Calculated properties

## amorphous Si:H at 10 at.% H concentration (cell composition H12Si108), reaction Si-H + CH3OH → Si-OCH3 + H2 of one molecule with one Si-H bond, cleaving one typical 1.5 Å bond, attacked Si center with r_Si–H = 1.50 Å and r_Si–Si = 2.38/2.39/2.41 Å, leaving H coordinated by 1 Si
r²SCAN+rVV10 results
remark: barely checked against measurements; a learned potential made the glass; some cells of the glass have a lower form; probably about 0.2 eV too low, to judge by coupled cluster on molecules
saddle-point energy (isolated molecule + pristine glass taken as zero): 2.30 eV

## bare (001) surface of monoclinic HfO2, surface Hf atom (bonded to 6 O; 0.8 Å below the adsorbate-free surface's top heavy atom) beside intact adsorbed SiMe3Cl, surface coverage 0.95 nm⁻²
PBEsol ΔSCF on r²SCAN+rVV10 geometries results
remark: its lab check passed, but had no case like this; the surface is metastable, as it has a lower form; its calibration, in a metal, may not carry over; at best metastable, as a reacted form is lower; a bond of the surface opens; less sure for a transition metal in a compound
E_B(Hf 4f7/2) (adsorbate-free surface E_vac = 0, calibrated to one experimental line): 21.57 eV

## loss of one H atom from adsorbed CH3CH(CH3)N to the surface, forming CH3C(CH3)N* and H*, on Al-terminated Ni2Al3(10-11)
optB88-vdW//rev-vdW-DF2 results
remark: the same calculation in rev-vdW-DF2 missed its lab check
activation energy from the adsorbed reactant: 0.63 eV

## amorphous gallium zinc oxide with an atomic Ga:Zn ratio of 1:2, O atom (bonded to 3 Zn at 1.88 to 1.93 Å), defect-free, melt-quenched sample 4
r²SCAN with semicore states results
remark: such values missed their lab check; a learned potential made the glass
¹⁷O quadrupolar coupling constant C_Q: 5.09 MHz

## Ta substituting for Ir at the Σ3 (112)[1-10] symmetric tilt grain boundary in CsCl-type IrAl, one solute atom per 0.88 nm²
RPBE results
remark: not checked against measurements
min E_seg vs. substitutional solute in bulk IrAl (E_seg < 0: segregation favored): -1.04 eV

## alpha-Al2O3 (space group R-3c, #167), Ta_{i} defect, charge +1, spin 1, about S6 symmetry, nucleus: Al with 6 O at 1.79 to 2.23 Å, 2.3 Å from the atom with the most spin, mean of 2 alike
PBEsol on HSE06 geometries results
²⁷Al quadrupolar coupling constant: -14.0 MHz
site spin magnetisation (Voronoi-cell integration): 0.027 electrons

## gas-phase protolysis PtH(CH3)(cod) + H2 → PtH2(cod) + CH4, cod: 1,5-cyclooctadiene
r²SCAN-D4//ωB97X-D3(BJ) results
remark: the same calculation in ωB97M-V missed its lab check on activation energies
enthalpy change at 298 K from the separated reactants to the singlet activated complex of step 2 of 2: 93.6 kJ mol⁻¹

## polar orthorhombic Hf0.5Zr0.5O2 (space group Pca2_1) with 6.25% of the cations replaced by Al and 6.25% by Ta, (001) layer under equibiaxial strain of 0%, one Hf14Zr14Al2Ta2O64 special quasi-random cell, domain-wall-free polarization reversal through the tetragonal phase
r²SCAN+rVV10 results
remark: the tetragonal structure is distorted
volume per cation site (TS): 33.19 Å³
calculated bandgap energy (at the transition state): 4.34 eV

## monoclinic ZrO2 (space group P21/c), Cl on O's site next to Mg on Zr's site, charge -1, on the O site with 3 Zr at 2.05 to 2.16 Å, atom: Mg with 5 O at 1.95 to 2.24 Å and 1 Cl at 2.32 Å, part of the defect
HSE06 ΔSCF on r²SCAN geometries results
remark: such values missed their lab check, which had only other elements; the frozen core may make Mg's shifts 10 to 20% too large
ΔE_B(Mg 2p) relative to Mg_Zr (q = -2): -0.09 eV

## a shorted capacitor of polar (Pca21) Hf0.5Zr0.5O2 (001) between Cr(110) electrodes, 8 cation planes thick, ordered alloy, bcc Cr strained to fit the film, abrupt single-domain model, polarization counted from cubic fluorite
PBEsol on r²SCAN+rVV10 geometries results
remark: the same calculation in HSE06 missed its lab check; the electrode is strained by up to 5.4%
electron SBH at the interface on the tail side of the polarization vector: 1.40 eV
n-type SBH (polarization into the interface): 1.69 eV
hole barrier height for polarization directed away from the interface: 2.65 eV
p-type SBH (polarization into the interface): 2.37 eV

## MoO2Br2 on B-precovered Mo(110) (23.2 B/nm²), periodic surface cell of 1.12 square nanometres
RPBE//rev-vdW-DF2 results
remark: the same calculation in rev-vdW-DF2 missed its lab check on clean surfaces; a ligand has nearly left the adsorbed molecule
E_ads (negative if bound): -0.44 eV

## gas-phase reaction of AlH(CH3)2 with (CH3)3CNH2 to form Al((CH3)3CNH)(CH3)2 by proton transfer and H2 elimination
PBE0-D3(BJ)//ωB97X-D3(BJ) results
298 K reaction enthalpy: -80.4 kJ mol⁻¹

## Ruddlesden-Popper phase Sr4Ti3O10 with 1 K-for-Sr and 1 Ta-for-Ti substitutions per 2 formula units, lowest in energy of the arrangements tried, cell shape and volume relaxed, space group C2
r²SCAN+rVV10 results
remark: not checked against measurements
average Ta bond length: 1.976 Å
min. Ta bond length: 1.939 Å
CN_eff(Ta): 6
greatest distance of any Ta atom from its ideal site: 0.03 Å
greatest distance of any O atom from its ideal site: 0.34 Å

## adsorbate-free Co(0001), C atom (bonded to H, 2 C and Ru; C-C 1.50 to 1.54 Å, C-Ru 2.15 Å; one of 2 alike) of intact adsorbed (benzene)(1,3-cyclohexadiene)ruthenium, surface coverage 1.19 nm⁻²
r²SCAN on r²SCAN+rVV10 geometries results
remark: partly dissociated, with a bond stretched by over 18%
initial-state Bader charge of C (no core hole): -0.12 e
atoms-in-molecules (AIM) charge on C with the core vacancy present and its charge counted: -1.01 e
gain in QTAIM electron population of the adsorbate due to the core hole (exaggerates the charge transfer): 0.78

## interstitial H near the Si2N2O/Si(001) interface, host a-Si2N2O, depth from interface 2: 0.1 Å, bonded neighbors: 1 N at q = +1, 1 Si at q = -1
TASK results
remark: one site in one model; one charge is only metastable; its depth differs with its charge; the same calculation in HSE06 missed its lab check
E(+1/0) − E_V, with E_V of Si: 1.18 eV

## isolated Fe adatom on H-passivated Si(111) with one H per top-layer Si atom, allowing chemical reaction with the surface
PBEsol results
remark: the same calculation in r2SCAN+rVV10 missed its lab check; an atom lies within the surface; it reacts with the surface, and a lower structure may well be missing
atomic binding energy to the surface, referenced to the atom in vacuum (positive if bound): 4.35 eV